PET-OMat-S (machine-learned potential) gives orthorhombic intermetallic Fe₄Co₄Pt (space group Imm2, No. 44) (remark: doubtful: the cell and its end members may not have kept one structure) an energy of mixing from Co8Pt and Fe8Pt in the I4/mmm structure of 16.48 meV/atom.